Simulation summary

Compound & Space group & System & Functional & Remark & Result & experiment \\
\hline
(110) TaTiSi$_{4}$ surface & F222, #22 & 8.3 Å film & DFT-PBEsol & doubtful: it includes the strain energy of another functional's geometry & specific surface energy 2.69 J m-2 & - \\
Ta$_{5}$Ge$_{3}$ & Fmmm, #69 & - & DFT (r2SCAN) & - & lattice parameter a 9.377 angstrom; lattice parameter b 9.377 angstrom; lattice parameter c 12.03 angstrom & - \\
(11$\bar{2}$0) Nb$_{2}$CN surface & P3m1, #156 & 4.9 Å film & DFT-PBEsol & - & E$_{vac}$ − E$_{F}$ 4.02 eV & - \\
berndtite (stannic sulfide) & P$\bar{3}$m1, #164 & two-dimensional crystal, 4 layers & r2SCAN+D3(BJ) & - & ionization potential (IP) 6.93 eV & SnS2 (P-3m1): ionisation energy 6.54 eV \\
AlBNAs & Cm, #8 & neutral aluminum-on-arsenic antisite defect (Al$_{\mathrm{As}}$), under -1.5% of biaxial strain in the (10-10) plane (on the ordered crystal's own axes), 36-atom cell & DFT-PBEsol & - & mean outward displacement of first-shell atoms from the defect site 0.080 angstrom; displacement d$_{max}$ of the most displaced host atom 0.116 angstrom & - \\
Ti2RuCu & P4/mmm & - & rev-vdW-DF2 & - & calculated band gap E$_{g}$ 0.00 eV & - \\
PbSn$_{2}$GeSi$_{4}$O$_{16}$ & Cm, #8 & - & DFT (r2SCAN) & - & formation enthalpy -2.13 eV/atom & - \\
Hf2ZrS5Te & P3m1 & neutral Zr vacancy, 36-atom cell & DFT (LDA) & doubtful & density of states N(E) averaged over approximately E$_{F}$ ± 0.4 eV 0.218 states/eV per atom & - \\